We ran r2SCAN+rVV10 shifted to the HSE06 gap on ordered CuI₀.₅Br₁.₅ [Pm] and found that its refractive index at 589 nm (at 6° from b) is 3.32, its refractive index at 589 nm (at 6° from a) is 1.91 and its refractive index at 589 nm (perpendicular to the ab plane) is 2.01. When B₆ClNa₃O₁₀ [P2₁2₁2₁] is calculated with HSE06 hybrid DFT, the theoretical band gap is 6.77 eV. When L10 CoNi is calculated with r2SCAN meta-GGA, the reflectance (450 nm) is 63 %, the reflectance (550 nm) is 63 %, the reflectance (633 nm) is 64 % and the reflectance (650 nm) is 65 %. When Al₂Cl₈Mg [C2/c] is calculated with HSE06 hybrid DFT, the theoretical band gap is 6.62 eV. We ran r2SCAN meta-GGA on AgBaZn₃ [Fmm2] and found that its interband ε2 (3 eV) is 5.1 and its interband ε2 (5 eV) is 3.8. We ran r2SCAN meta-GGA on Cu₄Zn₃ [I4/mmm] and found that its unscreened plasma energy of free electrons is 9.15 eV, its least unscreened plasma energy over polarisations is 9.03 eV, its lowest plasmon is 12.96 eV, its plasmonic quality −ε1/ε2 at 633 nm is 4.6, its sunlight absorbed by an opaque piece is 17 % and its daylight through a 10 nm film is 52 %. When Cl₁₀Cu₄K₄O [C2/c] is calculated with r2SCAN+U, the largest spin moment within a sphere is 0.63 μB and the best other order less best altermagnet is -0.1 meV per magnetic atom. When FeMn [Pmma] is calculated with r2SCAN meta-GGA, the permittivity at 633 nm (ε1) is 3.6 and the permittivity at 633 nm (ε2) is 23. When LaAg4Zn8 [I4/mmm] is calculated with r2SCAN meta-GGA, the volume is 17.3 Å³ per atom. We ran r2SCAN meta-GGA on Ni₇P₄ [P6̄m2] and found that its states at the Fermi level per eV per atom of its element (Ni 3d) is 0.69 and its states at the Fermi level per eV per atom of its element (P 3p) is 0.42. When La3Mg5Ag2 [P4/mbm] is calculated with r2SCAN meta-GGA, the plasma frequency is 2.33 eV, the rms Fermi velocity is 2.95 ×10⁵ m/s, the resistivity times mean free path is 28.9 ×10⁻¹⁶ Ω m², the lowest plasma frequency is 1.42 eV, the highest plasma frequency is 3.50 eV and the resistivity times mean free path along best axis is 13.7 ×10⁻¹⁶ Ω m². When La2CuGe3 [Pmm2] is calculated with r2SCAN meta-GGA, the volume is 22.7 Å³ per atom. We ran r2SCAN meta-GGA on Au₄KSn₂ [I4̄c2] and found that its states at the Fermi level per eV per atom of its element (Au 5d) is 0.087, its states at the Fermi level per eV per atom of its element (Sn 5s) is 0.092 and its states at the Fermi level per eV per atom of its element (Sn 5p) is 0.54. We ran r2SCAN meta-GGA on IrNi [Pnma] and found that its sizes of spin moments (with spin-orbit coupling, Ni) is 0.21 μB, its sizes of spin moments (with spin-orbit coupling, Ir) is 0.10 μB and its net spin moment (with spin-orbit coupling) is 0.29 μB per formula unit. When AgRb₃Se₆U₂ [C2/m] is calculated with r2SCAN+rVV10, the band centre from the Fermi level (filled shells, U 5f) is -1.03 eV, the electrons per atom (filled shells, Se 4p) is 4.7 and the band centre from the Fermi level (filled shells, Se 4p) is -2.76 eV. We ran r2SCAN+rVV10 on Bi₄Rh₃Sr₂ [Fmmm] and found that its field gradient Vzz (Sr) is 6.14 ×10²¹ V/m², its field gradient's asymmetry (Sr) is 0.19, its quadrupole coupling size (Sr) is 45.3 MHz, its highest NQR line (Sr) is 7.52 MHz, its field gradient Vzz (Bi) is -44.7 ×10²¹ V/m² and its field gradient's asymmetry (Bi) is 0.19.